First-principles data

formula & system & functional & remark & ¹⁷O quadrupole coupling constant (C_Q) [MHz] \\
\hline
a-InGaZnO4 (cooling rate 3 K/ps) & O atom (bonded to 3 In and 1 Zn at 2.05 to 2.23 Å), defect-free, quenched sample 4 & LAK on r2SCAN geometries & such values missed their lab check; a learned potential made the glass & 2.08 \\